Computed values

According to r²SCAN ΔSCF, the Be$_\text{Al}$–Va$_\text{As}$ pair in B3 aluminum arsenide (charge +2, atom: As with 1 Be at 2.21 Å and 3 Al at 2.45 to 2.48 Å, 2.2 Å from the defect) (remark: such values missed their lab check; one k-point can split like atoms by about 0.3 eV) has a core-level As 3d binding-energy shift (relative to the perfect crystal) of 0.39 eV, an initial-state part of the As 3d shift (relative to the perfect crystal) of 0.36 eV and a final-state (screening) part of the As 3d shift (relative to the perfect crystal) of 0.03 eV.
According to r²SCAN ΔSCF on HSE06 geometries, an As atom (bonded to 1 As at 2.51 Å and 2 Ga at 2.52 to 2.56 Å; 0.0 Å from the defect's centre; 0.8 Å into the GaAs from the interface) at an As dangling bond (backed by two Ga) (charge +1; 0.8 Å into the GaAs from the interface) in a stack of Al2O3 on As-terminated GaAs(001) (remark: atoms' shifts narrowly missed their lab check; one small model of the interface) has a core-level As 3d binding-energy shift (relative to the same atom without the defect) of 0.26 eV.